Simulation summary

Q: What does PBEsol ΔSCF on r2SCAN+rVV10 geometries give for an F atom (in ClF2; bonded to Cl; F-Cl 1.64 Å) of reacted ClF3 (split into ClF2HO (with OH from the slab, with no bond to the surface) and F (on Si)) on α-cristobalite SiO₂(101) with 4.9 Q³ silanols/nm² (coverage 0.61 per nm²) (remark: not checked against measurements; other products may be lower; less sure, as electrons probably drifted into a level that the hole pulls down)?
A: The F 1s binding energy shift with respect to the mean F bonded to Cl in the free ClF₃ molecule (3 atoms) is -0.95 eV.

Task: estimate the HSE06 ΔSCF on r2SCAN geometries result for F on S's site next to Ta on Mo's site in 2H-MoS2 (space group P63/mmc) (2H polytype, at the measured lattice, charge 0, atom: F with 1 Ta at 2.19 Å, 2 Mo at 2.22 to 2.23 Å and 1 S at 2.81 Å, part of the defect) (remark: such values missed their lab check, which had only other elements).
Answer: F 1s core-level shift with respect to F_S in the -1 charge state 2.42 eV

Task: estimate the PBEsol ΔSCF on r2SCAN+rVV10 geometries result for an F atom (bonded to C, and to Hf of the surface) of intact adsorbed hexafluoroacetylacetone (enol) on hydroxylated (001) surface of monoclinic HfO₂ with 7.6 bridging OH groups per nm² (coverage 0.95 per nm²) (remark: not checked against measurements; at best metastable, as a reacted form is lower).
Answer: core-level shift (CLS) of F 1s with respect to F bound to C and 1.32 Å from its heavy neighbour in the free hexafluoroacetylacetone molecule -0.89 eV

Task: estimate the PBEsol ΔSCF on r2SCAN+rVV10 geometries result for an F atom (bonded to B, and to Zn of the surface; one of 2 alike) of intact adsorbed BF3 on (0001)-oriented wurtzite-phase ZnO, surface-hydroxylated to 5.6 bridging OH groups/nm² (coverage 0.92 per nm²) (remark: not checked against measurements; the slab has an unscreened polarization field; a bond of the surface opens).
Answer: F 1s binding energy shift relative to F bonded to B in gas-phase BF₃ -5.50 eV

Q: What does PBEsol ΔSCF on r2SCAN+rVV10 geometries give for an F atom (bonded to C, and to Mo of the surface) of intact adsorbed CF2 on Mo(110) with half a monolayer of O adsorbed at three-fold hollows in a (2×1) pattern (coverage 0.89 per nm²) (remark: not checked against measurements)?
A: The BE(F 1s) + Φ(adsorbate-free surface) − BE(F 1s, F bonded to C in CF₂ gas) is -4.90 eV.

Task: estimate the HSE06 ΔSCF on r2SCAN+rVV10 geometries result for an F atom (bonded to W, and to Ga of the surface; F-W 2.07 Å, F-surface Ga 1.98 Å) of intact adsorbed WF6 on bare GaN(10-10) (coverage 1.01 per nm²) (remark: not checked against measurements; partly dissociated, with a bond stretched by over 18%).
Answer: F 1s binding energy shift relative to F bonded to W in gas-phase WF₆ -2.95 eV

Q: What does HSE06 ΔSCF on r2SCAN+rVV10 geometries give for an F atom (in F3S; bonded to S; F-S 1.75 Å; one of 2 alike) of reacted SF6 (split into F3S (on Ge), F (on Ge) and 2 × F (on Si)) on adsorbate-free (100) surface of Si₀.₅Ge₀.₅ with p(2×2)-ordered tilted dimers (coverage 0.82 per nm²) (remark: not checked against measurements; one random arrangement of the alloy; other products may be lower)?
A: The F 1s binding energy shift relative to F bonded to S in gas-phase SF₆ is -6.00 eV.